First-principles data

According to r²SCAN+D3(BJ), a neutral S vacancy (site 4 of 7) in TiMo3S7Se (Pm) (24-atom cell) has a density of electronic states g(E) within roughly 0.4 eV on either side of the Fermi level of 0.168 states/eV per atom.

At the r²SCAN+rVV10+SOC level, Y₂IrNi (Fm3̄m, #225) shows a density of electronic states g(E) within roughly 0.4 eV on either side of the Fermi level of 0.534 states/eV per atom.

At the rVV10 level, LaSc₃I₄Br₄ (Cm, #8) shows a density of electronic states g(E) within roughly 0.4 eV on either side of the Fermi level of 0.810 states/eV per atom and a frequency of the highest optical mode at Γ in the computed cell of 230.2 cm^-1.

According to r²SCAN-L, TaTiNb₅Pd (Immm, #71) has a density of electronic states g(E) within roughly 0.4 eV on either side of the Fermi level of 1.287 states/eV per atom.

According to SG4, Pb_Ca (13-fold site) in Ca₄In₂O (I4₁/amd, #141) (substitution level 1/16) has a density of electronic states g(E) within roughly 0.4 eV on either side of the Fermi level of 0.382 states/eV per atom.

According to HSE, Ag3Br4Cl (Cm) has a density of electronic states g(E) within roughly 0.4 eV on either side of the Fermi level of 0.260 states/eV per atom.

According to WC, Cd substituting for Au (14-fold site) in Mg4Au3As (R-3m) (1 in 12) has a density of electronic states g(E) within roughly 0.4 eV on either side of the Fermi level of 0.275 states/eV per atom.

According to AM05, Pt substituting for Co (site 5 of 5) in Fe2Co5Ni3 (P3m1) (20% Pt) has a density of electronic states g(E) within roughly 0.4 eV on either side of the Fermi level of 1.374 states/eV per atom, a near-EF spin polarization of -46.23 %, a total magnetization of the cell of 13.54 μB and a largest local magnetic moment (spin contribution) of 2.431 μB.

According to PBEsol+SOC, ScHfCoZn (P4mm) has a density of electronic states g(E) within roughly 0.4 eV on either side of the Fermi level of 0.767 states/eV per atom and a maximum absolute m_orb over all atomic sites of 0.024 μB.

At the MVS level, Si_Cu in tetragonal SrCuO₂ (x_Si = 25%) shows a density of electronic states g(E) within roughly 0.4 eV on either side of the Fermi level of 0.487 states/eV per atom.

According to mBEEF, Cu₂InGa₃Te₈ (F222, #22) has a density of electronic states g(E) within roughly 0.4 eV on either side of the Fermi level of 0.493 states/eV per atom.

According to LDA, Fe_Co⁰ (next to 2 Co, 2 Fe, 2 Mn and 6 Ni) in MnFe₂Co₃Ni₆ (P2/m, #10) (cell size N_atoms = 24) has a density of electronic states g(E) within roughly 0.4 eV on either side of the Fermi level of 1.168 states/eV per atom, a near-EF spin polarization of -3.03 %, a total magnetization of the cell of 30.18 μB and a largest local magnetic moment (spin contribution) of 2.604 μB.

At the HSE level, BaFe2Al9 (P6/mmm) shows a density of electronic states g(E) within roughly 0.4 eV on either side of the Fermi level of 0.471 states/eV per atom.

At the r²SCAN level, Ti substituting for Hf in Hf2CoNi (P4/mmm) (1 in 16) shows a density of electronic states g(E) within roughly 0.4 eV on either side of the Fermi level of 0.940 states/eV per atom.

At the HSE12s level, La₂Pd₃InSn₄ (P4̄m2, #115) shows a density of electronic states g(E) within roughly 0.4 eV on either side of the Fermi level of 0.332 states/eV per atom.

According to GGA-PBEsol, P_N (site 1 of 6) in Al₃B₄N₆As (R3m, #160) (x_P = 16.7%) has a density of electronic states g(E) within roughly 0.4 eV on either side of the Fermi level of 0.051 states/eV per atom.

At the r²SCAN level, TaTi3Pt2Al6 (P3m1) shows a density of electronic states g(E) within roughly 0.4 eV on either side of the Fermi level of 0.611 states/eV per atom, a near-EF spin polarization of -10.39 %, a largest local magnetic moment (spin contribution) of 0.827 μB and a ΔH_mix relative to Ta₂PtAl₃ (P63/mmc) and Ti₂PtAl₃ (P63/mmc) of 17.37 meV per atom.

According to rev-vdW-DF2, Mg substituting for Ca in Ca2PtAl3 (R-3m) (12.5% Mg) has a density of electronic states g(E) within roughly 0.4 eV on either side of the Fermi level of 0.455 states/eV per atom.

According to vdW-DF2, Nb5Pd4As4 (I4/m) has a density of electronic states g(E) within roughly 0.4 eV on either side of the Fermi level of 0.515 states/eV per atom.

According to r²SCAN+rVV10, WPd₄Au (Pmmm, #47) has a density of electronic states g(E) within roughly 0.4 eV on either side of the Fermi level of 0.541 states/eV per atom.

At the OFR2 level, Ge_In in AuIn₂ (Fm3̄m, #225) (substitution level 1/16) shows a density of electronic states g(E) within roughly 0.4 eV on either side of the Fermi level of 0.329 states/eV per atom.

According to r²SCAN+SOC, Mg₂Zr₄In₉Pb (Cm, #8) (intermediate pair) has a density of electronic states g(E) within roughly 0.4 eV on either side of the Fermi level of 0.460 states/eV per atom.

At the r²SCAN+SOC level, SrMg₃Ag₂ (P6/mmm, #191) shows a density of electronic states g(E) within roughly 0.4 eV on either side of the Fermi level of 0.487 states/eV per atom.

According to OFR2, Mg₃Pd₂AuGa₃ (P6̄2m, #189) (remark: doubtful) has a density of electronic states g(E) within roughly 0.4 eV on either side of the Fermi level of 0.308 states/eV per atom.